With DFT-LDA, we obtain for NbNi₅ (#216) (pressurized to 6 GPa) an atomic volume of 10.9 Å³ per atom.
Calculations on RbLi₂InBr₅Cl (#1) (pressurized to 4 GPa) with GGA-PBEsol yield a calculated energy band gap of 3.08 eV.
Calculations on Na₂HgTe₂ (#139) with r2SCAN meta-GGA yield a mean electronic dielectric constant ε_∞ of 4.646 and a mean long-wavelength refractive index of 2.155.
Calculations on ZnAlPS (#160) (+2% (101̄0) biaxial strain, out-of-plane dimension fixed) with GGA-PBEsol yield a calculated E_g (direct) of 1.750 eV.
Calculations on InGaAl3P5 (R3m) with GGA-PBEsol (remark: doubtful) yield a static ε_r of 11.5.
Calculations on Cs₂AgCl₇ (#139) with BEEF-vdW yield an atomic volume of 34.2 Å³ per atom.
With r²SCAN+SOC, we obtain for Cd₃Zn₂Sn (#123) an E_form of 0.14 eV/atom.
With DFT-LDA, we obtain for Ti6Al2As (P-62m) (on the lattice of Ti6Ga2As) a near-Fermi-level density of states (DOS, window half-width ≈ 0.2 eV) of 0.901 states/eV per atom.